Simulation summary

We ran HSE06@PBE on Cd4Mg2S3Se3 in P3m1, trigonal (under 2 GPa pressure) and found that its calculated bandgap energy is 1.94 eV.
We ran HSE06@PBE on Sb2O3 in Fd-3m (+0.5% biaxial strain in the (001) plane) and found that its calculated bandgap energy is 4.07 eV. Measurements on unstrained Sb2O3 (senarmontite, Fd-3m) find a band gap of 4.2 eV.
When Al4TeSe2S in P3m1, trigonal is calculated with PBE+D4, the calculated bandgap energy is 0.63 eV.
When an isolated sheet of MoWSe3Te is calculated with PBEsol, the calculated bandgap energy is 1.35 eV.
We ran GW (G₀W₀@PBE) on AlYInN3 in P2_1, monoclinic and found that its calculated bandgap energy is 3.05 eV.
We ran HSE06@PBE on a sheet of In3GaSe4 (+4.8% uniaxial strain in its plane, at right angles to a shortest lattice vector) and found that its calculated bandgap energy is 1.72 eV.
We ran revPBE on CdS in P63mc (on the lattice of CdSe) and found that its calculated bandgap energy is 0.94 eV. As measured, unstrained CdS (wurtzite, P63mc) has a band gap of 2.42 eV (at Γ).
When AlGa2BAs4 in Pm, monoclinic (+1.5% [100] uniaxial strain) is calculated with PBE, the calculated bandgap energy is 0.46 eV.
When hexagonal LiIO3 is calculated with WC, the calculated bandgap energy is 3.60 eV. Measurements on LiIO3 (P63) find a band gap of 4.37 eV (298 K).
When AlSc3O6 in Cm, monoclinic (at the lattice parameters of Ga3AlO6) is calculated with revTPSS, the calculated bandgap energy is 4.51 eV.
When rhombohedral AlBiO3 (-3% biaxial strain parallel to (0001), zero out-of-plane strain) is calculated with revPBE, the calculated bandgap energy is 2.88 eV.
We ran PBEsol on InGaO3 in R3c (+1.6% uniaxial strain along [11-20], other dimensions held) and found that its calculated bandgap energy is 1.56 eV. In experiments on unstrained InGaO3 (β-Ga2O3 type, C2/m), the band gap is 3.3 eV (approximate).
We ran LDA on Zn2NdSi2 in I4/mmm, tetragonal (under 8 GPa pressure) and found that its calculated bandgap energy is 0.00 eV.
We ran PBE on α-Ta2C in P-3m1, trigonal ((0001) in-plane biaxial strain of +1%) and found that its calculated bandgap energy is 0.00 eV. Experiment gives unstrained Ta2C (P-3m1) a band gap of 0 eV (a metal, no gap).
When AlBN2 in P3m1 is calculated with rSCAN, the calculated bandgap energy is 4.86 eV.
When ZnMgO2 in P3m1, trigonal ((11-20) in-plane biaxial strain of +1.5%) is calculated with HSE06@PBE, the calculated bandgap energy is 3.34 eV. Experiment gives Mg0.5Zn0.5O (alloy) a band gap of 4.5 eV (film, metastable solid solution).
When La2Si2O7 in P2_1/m, monoclinic is calculated with HSE06, the calculated bandgap energy is 6.69 eV.
When an isolated sheet of MoWO6 (+1.5% in-plane biaxial strain) is calculated with HSE03, the calculated bandgap energy is 2.37 eV.
When Al2RhRu3Ti2 in P4/mmm, tetragonal ((001) in-plane biaxial strain of -2%) is calculated with SCAN, the calculated bandgap energy is 0.00 eV.
When type-VIII clathrate Si (+1.2% [001] uniaxial strain) is calculated with HSE06@PBE, the calculated bandgap energy is 1.79 eV. In the lab, unstrained Si (cubic, Fd-3m) shows a band gap of 1.12 eV (298 K).
When AlScMgO4 in R3m, rhombohedral (under 8 GPa pressure) is calculated with PBEsol0, the calculated bandgap energy is 6.99 eV.
We ran PBE on Na3LiCl4 in P-43m and found that its calculated bandgap energy is 4.98 eV.
When perovskite-type RbNbO3 in Amm2 is calculated with GW (G₀W₀@PBE), the calculated bandgap energy is 3.49 eV.
When an isolated sheet of Sb2Se2Te is calculated with HSEsol, the calculated bandgap energy is 1.17 eV.